| formula | space group | theory | remark | highest-frequency Γ mode without LO–TO splitting [cm⁻¹] |
|---|---|---|---|---|
| ordered Hg$_{0.6}$Zn$_{0.4}$Se | No. 44 | DFT (r2SCAN) | without LO-TO splitting | 211 |